First-principles data

tetragonal (P42/nmc) Hf0.5Zr0.5O2 with Sr on 3.12% of the cation sites and W on 3.12% of the cation sites (stress-free, one quasi-random Hf15Zr15SrWO64 cell) was studied in DFT (LDA) (remark: not checked against measurements), where its mean optical permittivity equals 5.41.